Computed values

Ruddlesden-Popper Sr2TiO4 with 1 La for Sr and 1 Na for Sr in 4 formula units, lowest arrangement found, stress-free, space group Cm; r2SCAN+rVV10 (remark: not checked against measurements); effective number of neighbours coordinating sodium 8.6; maximum displacement d_max of Na from its ideal site 0.07 angstrom; mean Sr–X distance (X = bonded atom) 2.652 angstrom; min. Sr bond length 2.428 angstrom; effective number of neighbours coordinating strontium 8.6; maximum displacement d_max of Sr from its ideal site 0.07 angstrom
Y + Pd system (two neutral atoms in free space), lowest electronic state found, head-on collision, by centre-of-mass energy; scalar-relativistic r2SCAN (remark: not checked against measurements); apsis of the collision at 1000 eV 0.676 angstrom; apsis of the collision at 3000 eV 0.4779 angstrom
monoclinic IGZO (P2/m), Si–Zn complex (Si_Ga–Zn_Ga), Ga and Zn ordered in rows, charge +1, spin 1/2, about C1 symmetry, nucleus: Si with 4 O at 1.64 to 1.68 Å, part of the defect, 5.18 Å from the atom with the most spin; DD-PBE0 on HSE06 geometries (remark: the isotropic part lacks core polarization); isotropic hyperfine constant a(²⁹Si) 0.10 MHz; anisotropic HF interaction constant b for ²⁹Si (defined by A∥ = a + 2b) -0.09 MHz
bare tungsten(110), reaction Hf(OtBu)4 → C16H35HfO4* + H* (by C-H scission; Hf(OtBu)4 = tetrakis(tert-butoxo)hafnium) at a full inhibitor layer of acetylacetone (enol) (bound by Hacac → C5H7O2* + ½ H2; 2.7 per nm²), 1.48 nm² cell; r2SCAN+rVV10 (remark: not checked against measurements); saddle-point energy relative to the isolated reactants 1.90 eV; activation energy from the adsorbed state 2.77 eV; TS energy on the inhibited surface relative to that on the uninhibited surface, each at its best site 4.80 eV; ΔE_rxn (separated reactants → adsorbed products) 1.58 eV
gaseous CoCp(PH3)⁺, quartet, cation of: (cyclopentadienyl)(phosphine)cobalt; ωB97X-D3(BJ); zero point energy (ZPE) 3.062 eV
an isolated pair of neutral Mn and Bi atoms, lowest electronic state found, classical scattering by the repulsive part of the potential, by centre-of-mass energy; scalar-relativistic ωB97M-V (remark: not checked against measurements); σMT(E = 100 eV) 4.97 Å²; σMT(E = 300 eV) 3.09 Å²; σMT(E = 1000 eV) 1.68 Å²; σMT(E = 3000 eV) 0.915 Å²
Ce-substituted Pca2₁ HfO₂, 6.25% of cation sites, stress-free, one quasi-random Hf30Ce2O64 cell; r2SCAN+rVV10; direction-averaged clamped-strain static permittivity 22.1; εaa(0) at fixed strain, a being the long axis 19.7; static relative permittivity εr along the b axis at constant strain 23.8; εc at fixed strain (static, polar axis) 22.9
(111) face of bare gold, ordered monolayer of the thiol C11H25NS (R-SH → RS* + ½ H2, R = 11-aminoundecyl); BEEF-vdW on rev-vdW-DF2 geometries (remark: this kind of calculation missed its lab check; without the metal adatoms that real thiolates bind; without the herringbone reconstruction); grafting density giving the lowest per-molecule energy (of 3.92, 4.58 and 5.49) 4.58 molecules/nm²
rearrangement of adsorbed Ta(NH)F₄ to adsorbed Ta(HF)NF₃ on the N-terminated (101̄1) surface of ε-TaN; r2SCAN+rVV10//rev-vdW-DF2 (remark: this method puts whole depositions too far uphill); reaction energy at infinite separation of the adsorbed species 1.35 eV
4H-silicon carbide (P6₃mc), B–vacancy complex (B_Si–V_C), 4H polytype, charge +1, C3v symmetry; r2SCAN; ⟨d(B–C)⟩ over 3 C neighbors of the defect B 1.639 angstrom; net spin magnetic moment 0 μ_B
bixbyite In2O3 (Ia-3), vacancy of In next to interstitial H, charge -1, spin 1/2, on the In site with 6 O at a mean 2.19 Å, about C1 symmetry, nucleus: In with 6 O at 2.06 to 2.29 Å, 2.29 Å from the atom with the most spin; HSE06 (remark: this charge is never the stable one; the isotropic part lacks core polarization); principal ¹¹⁵In hyperfine coupling constant of smallest magnitude -51.1 MHz; ¹¹⁵In A-tensor principal component (middle in magnitude) -52.4 MHz; largest-magnitude principal value of the ¹¹⁵In hyperfine tensor -58.0 MHz
F-43m InP host with tin incorporated at 3.7% of the indium lattice positions (7.3×10²⁰ cm⁻³), periodic array of neutral dopants, at the undoped r2SCAN+rVV10 lattice, no spin-orbit coupling; r2SCAN (remark: not checked against measurements; one dopant per cell can't show mixed charge states); free-electron count per dopant 1
sapphire (alumina), Zr replacing Al, charge 0, spin 1/2, about C1 symmetry, nucleus: Al with 6 O at 1.84 to 1.97 Å, 3.57 Å from the atom with the most spin; DD-PBE0 on HSE06 geometries (remark: the isotropic part lacks core polarization); isotropic component of the aluminum-27 hyperfine interaction 4.32 MHz; ²⁷Al dipolar hyperfine coupling b (A∥ = a_iso + 2b) 0.57 MHz
Y-doped polar orthorhombic Hf₀.₅Zr₀.₅O₂ (Pca2₁) with Y on 6.25% of cation sites and charge-compensating vacancies on 1.56% of O sites, (001) film at +3% biaxial strain, one quasi-random Hf15Zr15Y2O63 cell, lowest unconstrained path found for polarization reversal in 32 formula units; r2SCAN+rVV10; VTS per cation 35.46 Å^3; calculated E_gap (at the transition state) 3.85 eV
OH(ads) on β-Mo₂N(001) (Mo/N-term.); optB88-vdW//rev-vdW-DF2 (remark: the same calculation in rev-vdW-DF2 missed its lab check); formation energy (reference species: H₂O(g), H₂(g)) -1.07 eV
amorphous phase of GeO₂, reaction Ge-O + H2 → Ge-H + H-O of one molecule with one Ge-O bond, at one 1.75 Å bond picked as typical, with the attacked Ge bonded to 4 O, and the leaving O to 2 Ge at an angle of 132° to the bond; r2SCAN+rVV10 (remark: a learned potential made the glass; reducing the cations instead may be far more favourable); zero-point correction to ETS, with the free gas and the empty glass as reference 0.09 eV; ZPE correction to the reaction energy (from the gas-phase molecule and pristine glass) 0.24 eV
OH-terminated m-HfO₂(1̄11) (terminal OH: 2.3 nm⁻², bridging OH: 2.3 nm⁻²), O atom (bonded to Ru, and to Hf of the surface; one of 2 alike) of intact adsorbed RuO4, coverage 0.76 per nm²; r2SCAN+rVV10; d_O-Ru 1.81 angstrom; adsorbate–surface O–Hf bond length 2.14 angstrom; height h above the top non-H atom of the adsorbate-free slab 0.4 angstrom
one Cd atom on free-standing pristine monolayer 1H-TaS2; r2SCAN+rVV10 on rev-vdW-DF2 geometries (remark: this method missed its lab check; noisy, as this method makes the sheet falsely magnetic); binding strength at the deepest site, measured from the isolated atom (positive if bound) 0.62 eV; ΔETS for atom permeation, referenced to the gas-phase atom 3.79 eV
β-gallium oxide, Te replacing O, on the O site with 3 Ga neighbours at a mean 1.91 Å, net spin 0 μB at charge +4 and 1 μB at charge +3; HISS (remark: the same atoms are lower as another defect; a lower electronic state was found; one charge is never the lowest (negative U); an unsure charge correction; from an extrapolated curve; such values missed their lab check); relaxation energy in charge state +3, from the equilibrium geometry of charge state +4 2.28 eV
amorphous indium gallium zinc oxide with an atomic ratio of In:Ga:Zn = 1:2:1, O atom (bonded to 1 In and 2 Ga; 2.83 Å from the defect) at interstitial H (charge -1; as H on metal; nearest metals Zn at 1.6 Å, Ga at 1.8 Å, In at 3.1 Å, Ga at 3.2 Å and Ga at 3.2 Å); HSE06 on r2SCAN geometries (remark: such values missed their lab check; a learned potential made the glass; usually not the lowest form at this charge); nuclear quadrupole coupling constant C_Q of ¹⁷O 6.55 MHz
a-In-Zn-O (cation ratio In:Zn = 2:1), In atom (bonded to 6 O at 2.11 to 2.44 Å), defect-free, quenched sample 2; HSE06 on r2SCAN geometries (remark: such values missed their lab check, which had only other elements; a learned potential made the glass); C_Q(¹¹⁵In) 314 MHz
hexagonal vanadium disilicide (P6₂22), (101̄0) surface plane, outer planes as cut: Si/V2/Si/Si2 at depths of 0.0/0.7/1.4/2.0 Å; r2SCAN+rVV10//rev-vdW-DF2 (remark: not checked against measurements); surface energy per unit area (at mid-range chemical potentials) 2.95 J/m^2
[H₂O···SiCl(OSiH₃)₃]‡ transition state on the gas-phase pathway to HCl + Si(OH)(OSiH₃)₃, singlet path; second reactant: a molecular model of a chloride; surface modeled: silica; ωB97X-D3(BJ); breaking H–O bond length 1.00 angstrom; MBO(H–O) for the breaking bond 0.82; breaking Si–Cl bond length 2.49 angstrom; MBO(Si–Cl) for the breaking bond 0.56; length of the developing hydrogen–chlorine bond 2.03 angstrom; BO_Mayer(H–Cl) of the forming bond 0.17
pristine TiN(100), F atom (in C4F5; bonded to C; one of 4 alike) of reacted hexafluorobutadiene (split into C4F5 (on Ti) and F (on Ti)), coverage 0.86 per nm²; r2SCAN ΔSCF on r2SCAN+rVV10 geometries (remark: its lab check passed, but had no case like this; other products may be lower; the hole is probably overscreened in this small cell; a charge-transfer final state, so the main line may lie higher); F 1s BE (vs. EF, one-point calibration to experiment) 688.69 eV